Simulation summary

Task: estimate the DFT-r2SCAN result for an O atom (bonded to 2 In, 1 Ga and 1 Zn; to 1 In, 1 Ga and 1 Zn without the defect; 3.97 Å from the defect) at an O vacancy (charge 0; the missing O was bonded to 2 In and 2 Zn; nearest metals In at 2.1 Å, In at 2.1 Å, Zn at 2.5 Å, Zn at 2.6 Å and Ga at 3.7 Å) in low-density non-crystalline InGaZnO₄ (mass density 5.24 g/cm³) (remark: not checked against measurements; a learned potential made the glass; includes a lasting rearrangement of the glass; with the core hole its sign may differ).
Answer: initial-state ΔBE(O 1s) vs. the O mean in the defect-free film 0.40 eV and initial-state oxygen 1s core-electron binding energy minus that of the same atom without the defect 0.23 eV